First-principles data

Compound	Space group	Functional	Volume [Å³ per atom]
CaCd(SeCN)4	No. 82	r2SCAN	22.4
Rb3AsSe4	R3c	r2SCAN	35.4
K3RhH4F10	No. 2	r²SCAN+rVV10	13.7
TiRuP	No. 189	r2SCAN	13.7